Calculated properties

orthorhombic Co4NiSi10 (Immm, orthorhombic), +1.6% biaxial strain in the (001) plane
functional: PBEsol
cell volume per atom: 13 Å³ per atom